Task: estimate the r2SCAN+rVV10//rev-vdW-DF2 result for an adsorbed Cl atom on the mixed Al–Rh termination of RhAl(110) in the presence of preadsorbed I (4.9 atoms nm⁻²) (slab area 1.01 × 10⁻¹⁴ cm² per cell) (remark: the same calculation in rev-vdW-DF2 missed its lab check on clean surfaces).
Answer: adsorption energy, with more negative values meaning stronger binding -2.98 eV and change in adsorption energy relative to the clean surface (positive = weaker binding) 0.71 eV

Task: estimate the RPBE result for a single Co adatom on the Cu(100) surface alloy with 25 at.% Ag in the outermost layer (remark: not checked against measurements; the added element's arrangement is assumed).
Answer: lowest hopping diffusion barrier 0.596 eV

Q: What does r2SCAN-D4//ωB97X-D3(BJ) (ωB97X-V for some structures) give for the reactant complex of the gas-phase ligand exchange Mo(N(CH3)2)4 + AlCl3 → Mo(N(CH3)2)3Cl + Al(N(CH3)2)Cl2 (spin singlet) (remark: not checked against measurements; spin-contaminated)?
A: The relative enthalpy at 298 K (vs. separated reactants) is -180.0 kJ/mol.

Q: What does r2SCAN molecular dynamics give for the recoil ejection of Cl from the surface of HCl-modified a-InGaZnO$_4$ (1.7 HCl per nm² added to the bare surface) (1.16 nm² slab at 0 K, Cl launched at 5.158 eV along the outward normal from 0.61 Å below the top atom, 1 bond to substrate Ga, single run) (remark: a learned potential made the glass)?
A: The atomic-sphere-projected spin magnetic moment of the chlorine at 10.3 fs into the trajectory is 0.00 μB, the atomic-sphere-projected spin magnetic moment of the chlorine at 20.8 fs into the trajectory is 0.00 μB, the atomic-sphere-projected spin magnetic moment of the chlorine at 34.3 fs into the trajectory is 0.00 μB, the atomic-sphere-projected spin magnetic moment of the chlorine at 50.8 fs into the trajectory is 0.00 μB, the atomic-sphere-projected spin magnetic moment of the chlorine at 68.8 fs into the trajectory is 0.36 μB and the atomic-sphere-projected spin magnetic moment of the chlorine at 91.3 fs into the trajectory is 0.41 μB.